DFT results

Within HSE06 (relaxed in HSE06), interstitial O$_2$ in a-InGaZnO$_4$ (cooling rate 3 K/ps) (site: beside a void, form at q = 0: triplet O$_2$, metal bonds: none on either O) (remark: a learned potential made the glass; not checked against measurements, and a related check on crystals missed; one site in one model) is found to have a (0/-2) charge transition level below the CBM of 0.62 eV, a (0/-1) charge transition level below the CBM of 0.47 eV and a (-1/-2) charge transition level below the CBM of 0.78 eV.